Calculated properties

Calculations on Cu5AuAs2 (I4/mmm) with PBEsol yield a ΔEf of 0.6 eV per atom.
Calculations on Nb4W3Mo2 (P-3m1) with r2SCAN yield a room-temperature resistivity of 5 micro-ohm cm.